We ran Quantum ESPRESSO (PBE, equivalent core) on the dimer-reconstructed H2N–Si(O)–O–Si–NH2 surface (strain: −1%) and found that its N 1s binding energy shift is 0.51 eV and its Si 2p core-level shift of the left atom is 2.18 eV. We ran r2SCAN ΔSCF with a full core hole on the oxygen-bridged silicon dimer terminated by NC– (left) and –H (right) at a strain of +0.5% and found that its N 1s binding energy shift is -1.00 eV and its Si 2p core-level shift of the left atom is 1.47 eV. When the H3CO-Si-NH-Si-OCH3 dimer configuration (strain ε = +1.5%) is calculated with VASP (PBE, half hole), the N 1s binding energy shift is -0.93 eV and the right-atom Si 2p core level shift is 1.39 eV. When the dimer-reconstructed HO–Si(NH)–O–Si–CN surface (strain: −1%) is calculated with VASP (PBE, half hole), the N 1s binding energy shift is -0.67 eV, the Si 2p core-level shift of the left atom is 1.55 eV and the right-atom Si 2p core level shift is 1.57 eV.